DFT results

Q: What does r²SCAN+rVV10 give for a surface Al atom (bonded to 6 Al, and to Cl of the adsorbate; 0.4 Å above the adsorbate-free surface's top heavy atom) beside reacted SiH2Cl2 (split into ClH2Si (on Al) and Cl (on Al)) on Al(111) (clean surface) (adsorbed at an areal density of 0.91/nm²) (remark: other products may be lower)?
A: The shortest Al–Al bond length is 2.82 Å, the largest bonded Al–Al distance is 2.88 Å and the surface–adsorbate Al–Cl bond length is 2.22 Å.